Simulation summary

Task: estimate the GGA-PBEsol result for Cd3ZnSe4 in Cm.
Answer: bulk modulus K 53 GPa

Task: estimate the GGA-PBE result for a (0 1 0)-oriented orthorhombic AlGa$_{2}$P$_{3}$ surface in Imm2 (17.5-Å-thick slab).
Answer: specific surface energy 0.73 J/m^2